compound & functional & minimum principal in-plane strain of the film relative to its bulk bcc (110) plane (tension positive) [%] & ε$_{1}$ relative to its own bcc (110) (principal misfit strains ε$_{1}$ ≥ ε$_{2}$, tension positive) [%] & equi-biaxial in-plane strain referenced to volume-matched fcc (111) (positive = tensile) [%] \\
\hline
W grown pseudomorphically on monolayer MoS$_{2}$ & r2SCAN+rVV10 & 0.3 & 22.9 & 12.6 \\